Simulation summary

Formula; System; Theory; Remark; Initial-state oxygen 1s core-electron binding energy minus its mean value in the film without defects [eV]; Initial-state O 1s core-level binding energy shift relative to the same atom in the defect-free structure [eV]
non-crystalline In–Ga–Zn oxide with [In]:[Ga]:[Zn] = 1:3:6; "O atom (bonded to 1 Ga and 3 Zn; 3.59 Å from the defect) at interstitial H (charge -1; as a hydroxyl; nearest metals Zn at 2.6 Å, Zn at 2.6 Å, Zn at 2.6 Å, Ga at 2.7 Å and Zn at 2.7 Å)"; r2SCAN meta-GGA; "not checked against measurements; a learned potential made the glass; metals trap two of the electrons, and in HSE06 such forms are almost never as stable as charge +1; includes a lasting rearrangement of the glass; without the cell's charged background, about 0.2 eV higher per unit of positive charge; with the core hole its sign may differ"; -0.03; 0.19